Compound & Symmetry & System & Method & Remark & Result \\
\hline
gas-phase dissociative ionization e⁻ + HfCp2H2 → HfCp2H⁺ + H + 2 e⁻ & - & - & B2GP-PLYP-D3(BJ)//ωB97X-D3(BJ) & not checked against measurements & 0 K thermochemical limit for the reaction 8.74 eV \\
amorphous SiO2 with 4.1 OH per nm² & - & etch step (*O)Si(OH)3 + H2O(g) → *OH + Si(OH)4(g) (H2O breaking the last Si-O back bond; once the site has reacted with 2 H2O), at the Si that starts bonded to O at 1.61, O at 1.61, O at 1.63 and O at 1.65 Å, whose 1.63 Å bond breaks, 1.45 nm² cell & transition-state theory on HSE06-D3(BJ)//r2SCAN+rVV10 with a CCSD(T) cluster correction & r2SCAN+rVV10 missed its lab check on barriers; one patch of a glass that a learned potential made; one site of one small amorphous model; the surface is metastable, as it has a lower form & base-10 logarithm of the reaction rate in s⁻¹ per unoccupied site, starting from the gaseous reactant at 1 Torr and 250 °C -8.8; base-10 logarithm of the reaction rate in s⁻¹ per unoccupied site, starting from the gaseous reactant at 1 Torr and 600 °C -4.4; log10 of the forward rate constant (s⁻¹) at 25 °C, starting from the adsorbed reactant -17.0; log10 of the forward rate constant (s⁻¹) at 250 °C, starting from the adsorbed reactant -4.7; log10 of the forward rate constant (s⁻¹) at 600 °C, starting from the adsorbed reactant 1.8 \\
amorphous indium gallium zinc oxide with an atomic ratio of In:Ga:Zn = 2:2:1 & - & Ga atom (neighbours O at 1.87, 1.88, 1.88 and 1.88 Å; H at 1.92 Å; nearest metal Zn at 3.02 Å; 1.92 Å from the defect) at interstitial H (charge 0; as H on metal; nearest metals Zn at 1.7 Å, Ga at 1.9 Å, In at 2.9 Å, Ga at 3.1 Å and In at 3.1 Å) & DFT (r2SCAN) & a learned potential made the glass; the structure isn't a minimum in HSE06; this form is never the stable one in HSE06 & integrated s spin density within the atom's PAW sphere -0.005 electrons; on-site p spin magnetisation within the PAW radius -0.002 electrons; spin-up minus spin-down d occupation in the atom's PAW sphere 0.011 electrons \\
amorphous indium gallium zinc oxide with an atomic ratio of In:Ga:Zn = 2:3:1 & - & O atom (bonded to 1 In and 2 Ga; 3.27 Å from the defect) at an O vacancy (charge +2; the missing O was bonded to 1 In and 2 Ga; nearest metals In at 2.1 Å, Ga at 2.3 Å, Ga at 2.5 Å, Ga at 2.6 Å and Ga at 3.5 Å) & DFT (r2SCAN) & such values missed their lab check; a learned potential made the glass & ¹⁷O QCC (C_Q) 2.97 MHz; EFG tensor asymmetry 0.66 \\
non-crystalline Ga-Zn oxide of metal composition Ga:Zn = 1:1 & - & Zn atom (neighbours O at 1.98, 1.99, 2.04 and 2.07 Å; nearest metal Ga at 2.87 Å; 4.38 Å from the defect) at an O vacancy holding one H (charge 0; as H on metal; the missing O was bonded to 2 Ga and 2 Zn; nearest metals Ga at 1.8 Å, Ga at 1.8 Å, Zn at 2.3 Å, Zn at 2.3 Å and Zn at 3.5 Å) & DFT (r2SCAN) & a learned potential made the glass; this form is never the stable one in HSE06 & integrated s spin density within the atom's PAW sphere 0.004 electrons; on-site p spin magnetisation within the PAW radius 0.000 electrons; spin-up minus spin-down d occupation in the atom's PAW sphere 0.001 electrons \\
gaseous Si(CH3)(OSiH3)2(OSi(CH3)2(N(CH3)2)) & - & - & ωB97X-D3(BJ) & - & dipole moment μ 1.31 D \\
unpassivated NiO(100) surface & - & etch step Br2(g) → 2 Br (each on 1 Ni) (Br2 breaking its Br-Br bond), 1.38 nm² cell & r2SCAN+rVV10 & a structure isn't fully relaxed; no Hubbard U & zero-point correction to ΔE$_r$, infinitely separated reactants to product 0.01 eV \\
beta-Si$_3$N$_4$ & - & Al$_\text{Si}$-O$_\text{i}$, charge +1, spin 1, about C1 symmetry, nucleus: Si with 4 N at 1.71 to 1.78 Å, 1.78 Å from the atom with the most spin & r2SCAN on HSE06 geometries & the isotropic part lacks core polarization & ²⁹Si a$_{iso}$ 10.8 MHz; ²⁹Si anisotropic hyperfine parameter b (with A∥ = a + 2b) -0.17 MHz \\
wurtzite ZnO & - & (0001) film at +2% biaxial strain, uniform polarization reversal through the layered hexagonal structure & r2SCAN+rVV10 & - & average volume per cation in the transition-state structure 21.93 Å³; c/a (TS) 1.422; computed bandgap (at the transition state) 1.5 eV \\
gas-phase reaction Co(Me-amd)2 → CoH(Me-amd) + CH3NC(CH3)NCH2 & - & Me-amd: N,N'-dimethylacetamidinate & transition-state theory on r2SCAN-D4//ωB97M-V with Lindemann falloff & the same calculation in ωB97M-V missed its lab check on main-group rates; the saddle lies below the separated products; a ground state's spin is unsure; a bond opens before this saddle, over an unknown barrier & upper bound on the rate constant as log10(k/s⁻¹), 300 °C, 100 Pa N$_2$ -4.9 \\
ion-pair production in the gas phase (e + SiF(NH$_2$)$_3$ → Si(NH$_2$)$_3$⁺ + F⁻ + e) & - & - & r2SCAN-D4//ωB97X-D3(BJ) & not checked against measurements & 0 K thermochemical limit for the reaction 9.04 eV \\
3C-SiC & - & Hf$_\text{C}$ center & hybrid DFT (HSE06) & - & closest hafnium–silicon distance, charge state +4 2.38 Å; Hf displacement from the ideal lattice site, charge state +4 1.10 Å; closest hafnium–carbon distance, charge state +3 2.14 Å; Hf displacement from the ideal lattice site, charge state +3 1.29 Å; closest hafnium–carbon distance, charge state +2 2.15 Å; Hf displacement from the ideal lattice site, charge state +2 1.31 Å \\
amorphous InGaZn$_4$O$_7$ capped with amorphous HfO$_2$ & - & mean line of the regular In atoms inside the amorphous InGaZn4O7 in a stack & r2SCAN ΔSCF on HSE06 geometries & one small model of the interface & E$_B$(In 3d, solid, from a-InGaZn$_4$O$_7$ VBM) − E$_B$(In 3d, InCl$_3$ gas, from E$_{vac}$) -10.29 eV \\
rocksalt MgO & - & C$_\text{Mg}$ center, charge -2, 2 unpaired electrons, C relaxed off the site, like an interstitial beside a vacancy, no free-carrier scattering, 1e20 defects/cm³ & PBEsol (partly with r2SCAN force constants) + T-matrix and Boltzmann transport & the same calculation in r2SCAN missed its lab check on dopants that give free carriers; leaves out scattering by the defect's spin or reorientation & mode-averaged phonon scattering rate at 2 THz due solely to defect-induced mass disorder 0.024 ns⁻¹; mode-averaged phonon scattering rate at 3 THz due solely to defect-induced mass disorder 0.12 ns⁻¹; mode-averaged phonon scattering rate at 4 THz due solely to defect-induced mass disorder 0.40 ns⁻¹; mode-averaged phonon scattering rate at 6 THz due solely to defect-induced mass disorder 2.1 ns⁻¹; mode-averaged phonon scattering rate at 8 THz due solely to defect-induced mass disorder 9.9 ns⁻¹; mode-averaged phonon scattering rate at 12 THz due solely to defect-induced mass disorder 14 ns⁻¹ \\
reduced-density amorphous InGaZnO$_4$ (ρ = 4.75 g cm⁻³) & - & In atom (bonded to 5 O at 2.06 to 2.23 Å), defect-free, quenched sample 1 & r2SCAN with semicore states & such values missed their lab check, which had only other elements; a learned potential made the glass & ¹¹⁵In quadrupolar coupling constant C_Q 468 MHz \\
adsorbed CH$_3$OH on Ir(111) with preadsorbed F at 11.6 atoms/nm² & - & 1.03 nm² cell & rev-vdW-DF2 & this method missed its lab check on clean surfaces & adsorption energy, with more negative values meaning stronger binding -1.94 eV; ΔE$_{ads}$ relative to the clean surface (positive = weaker adsorption) -1.23 eV \\
CH3CCHC adsorbed on Ru(10-15) & - & - & RPBE//rev-vdW-DF2 & the same calculation in rev-vdW-DF2 missed its lab check & E$_{form}$ using CH$_4$ gas and H$_2$ gas as references 3.86 eV \\
Al in place of Si at the Σ = 5 (310) symmetric tilt grain boundary (tilt axis [001]) in fluorite NiSi$_2$ & - & one solute atom per 0.92 nm² & DFT-PBEsol & not checked against measurements; the fracture surfaces are metastable; the cut leaves faces that lie above the crystal's plain ones & Rice-Wang change in cleavage work per impurity atom (negative when embrittling), impurity at its minimum-energy site on either cleaved surface 0.23 eV \\
gaseous N,N'-diisopropylformamidine (HiPr-fmd) & - & C atom (bonded to 3 H and C; the lower in binding energy of 2 such; one of 2 alike), isolated molecule & HSE06 ΔSCF on r2SCAN+rVV10 geometries & - & vacuum-referenced C 1s core-level binding energy calibrated against one experimental peak 289.99 eV; XPS chemical shift of C 1s vs. C bonded to 4 H in CH$_4$(g) -0.85 eV \\
aqueous-phase Al–O bond breaking by the H$_2$PO$_4$⁻ anion in aluminum silicate modeled by the Al(OH)$_2$(H$_2$O)-OSi(OH)$_3$ cluster & - & 3 further explicit waters, etchant at 1 mol/L, a path on which the metal first binds the new group & LC-ωPBE-D3(BJ)/SMD//B3LYP-D4 & this method missed its lab check; in ωB97M-V/SMD it lies below a neighboring minimum, so is no barrier from that side; includes the metal's uptake of water; the metal may hold too few waters; forms with a further bridge, which can be much lower, were left out & relative Gibbs energy of TS2 (hydrogen transfer, 25 °C, separated reactants as zero) -31.0 kJ/mol \\
Pca21-phase ZrO$_2$ in which Ge fills adjacent cation planes normal to a in turn, on 12.5% of the cation sites & - & stress-free, Zr28Ge4O64 cell, uniform polarization reversal with oxygen crossing the cation planes, through Pbcm & r2SCAN+rVV10 & this method missed its lab check; real films switch at far lower fields & forward-switching intrinsic E$_c$, from the steepest gradient of the energy–polarization path 15.3 MV/cm; E$_c$,int from the path's maximum slope, backward direction 15.5 MV/cm \\
reactant complex of the gas-phase reaction Mo(MeCp)(CO)(NO) + Si(NH2)4 → MoH(NHSi(NH2)3)(MeCp)(CO)(NO) & - & singlet; second reactant: a molecular model of an amino group; surface modeled: silicon nitride & PBE0-D3(BJ)//ωB97X-D3(BJ) & not checked against measurements & H − H(separated reactants) at 298 K -157.9 kJ/mol \\
alpha-Al$_2$O$_3$ & - & Si$_\text{Al}$-V$_\text{Al}$, charge -1, spin 1/2, about C1 symmetry, nucleus: Si with 6 O at 1.75 to 1.88 Å, part of the defect, 5.48 Å from the atom with the most spin & DD-PBE0 on HSE06 geometries & the isotropic part lacks core polarization & ²⁹Si a$_{iso}$ 0.16 MHz; ²⁹Si anisotropic hyperfine parameter b (with A∥ = a + 2b) -0.10 MHz \\
an isolated pair of neutral Ba and Hg atoms & - & lowest electronic state found, head-on collision, by centre-of-mass energy & scalar-relativistic MP2 & not checked against measurements & minimum approach distance at an energy of 3000 eV 0.578 Å \\
monoclinic (P21/c) HfO2 with Y on 6.25% of the cation sites, Sc on 6.25% of the cation sites and compensating vacancies on 3.12% of the O sites & - & stress-free, one quasi-random Hf28Y2Sc2O62 cell & DFT-PBEsol & not checked against measurements & pseudocubic lattice parameter, shortest axis 5.136 Å; pseudocubic lattice parameter b$_{pc}$, with a$_{pc}$ ≤ b$_{pc}$ ≤ c$_{pc}$ 5.173 Å; longest pseudocubic lattice constant 5.286 Å \\
beta-Ga$_2$O$_3$ & C2/m, no. 12 & Br$_\text{O}$ center, on the 4i site with 3 Ga neighbours at a mean 1.91 Å & hybrid DFT (HSE06) & - & closest bromine–gallium distance, charge state +2 2.54 Å; Br displacement from the ideal lattice site, charge state +2 0.53 Å; closest bromine–gallium distance, charge state +1 2.42 Å; Br displacement from the ideal lattice site, charge state +1 0.46 Å \\
an adlayer of NH2 on Mo(110) & - & 1.12 nm² cell & optB88-vdW//rev-vdW-DF2 & - & integral formation energy per adsorbate at 10.7 nm⁻², NH$_3$(g)/H$_2$(g) references -0.92 eV; integral formation energy per adsorbate at 12.5 nm⁻², NH$_3$(g)/H$_2$(g) references -0.74 eV; integral formation energy per adsorbate at 14.3 nm⁻², NH$_3$(g)/H$_2$(g) references -0.54 eV \\
gaseous HfCl2(NH3)⁻ & - & doublet, anion of: amminedichlorohafnium & ωB97X-D3(BJ) & - & sum of Hirshfeld atomic spin populations over the NH3 ligand 0.01 \\
gaseous FeCpH(CO) & - & name: carbonyl(cyclopentadienyl)hydridoiron & ωB97M-V//ωB97X-D3(BJ) & not checked against measurements & ionization energy without geometry relaxation 7.86 eV; adiabatic ionization potential with rearrangement of the cation 6.90 eV; vertical electron affinity 0.80 eV; EA (adiabatic) 0.99 eV; vertical detachment energy of the anion 1.15 eV \\
alpha-HfSb$_2$ & - & r2SCAN structure, axes c < a < b & hybrid DFT (HSE06) & - & ρ₀λ product along a (constant mean free path approximation) 141 ×10⁻¹⁶ Ω m²; ρ₀λ product along b (constant mean free path approximation) 71.9 ×10⁻¹⁶ Ω m²; c-axis ρ₀λ figure of merit in the constant-mean-free-path approximation 83.7 ×10⁻¹⁶ Ω m²; ρλ (constant λ, from direction-averaged σ) 91.1 ×10⁻¹⁶ Ω m² \\
diffusion of the Al self-interstitial along the coincidence interface of Al3Sc(111) with Ta-terminated WC-type TaN(0001) & - & matched at 1:4 surface cells, rotated by 0°, TaN strained by -1.6% and -1.6% & DFT-PBEsol & the same calculation in r2SCAN missed its lab check; an idealized interface & segregation energy relative to the same defect in bulk Al$_3$Sc (negative = favourable) -0.98 eV \\
freestanding (010)-oriented Hf$_{0.5}$Zr$_{0.5}$O$_2$ thin film 6 cation layers thick, cut from the ferroelectric orthorhombic Pca2_1 phase & - & polar axis c, Hf and Zr in alternate planes, with 2 NH3 taken up on each face per 27 Å² cell & r2SCAN+rVV10 & not checked against measurements; the lowest empty level may be a vacuum state; sensitive to the arrangement of H; the k-mesh can miss a band edge & depth of the conduction band minimum below the vacuum level, averaged over both faces 0.45 eV; computed bandgap (counting any surface states) 4.1 eV \\